Computed values

Formula, Symmetry, Functional, Result
CrSnSbO6, "P-31c, No. 163", r²SCAN+U, Sb 5s electron count per atom (filled states) 0.7; occupied Sb 5s band center relative to the valence band maximum -8.79 eV; Sb 5p electron count per atom (filled states) 1.0; occupied Sb 5p band center relative to the valence band maximum -5.56 eV; O 2p electron count per atom (filled states) 5.0; occupied O 2p band center relative to the valence band maximum -3.46 eV
YbAl2Cl8, "I41/acd, No. 142", r²SCAN+rVV10, Yb 5d electron count per atom (filled states) 0.8; occupied Yb 5d band center relative to the valence band maximum -6.37 eV; Yb 4f electron count per atom (filled states) 14; occupied Yb 4f band center relative to the valence band maximum -0.02 eV; Al 3p electron count per atom (filled states) 0.8; occupied Al 3p band center relative to the valence band maximum -7.03 eV